Computed values

We ran DFT-PBE on v_O⁰ (next to 1 Si) in ordered HfGe₀.₅Si₀.₅O₄ (space group I4̄) (24-atom cell, μ_i = μ_i(pure element)) and found that its formation energy is 5.8 eV.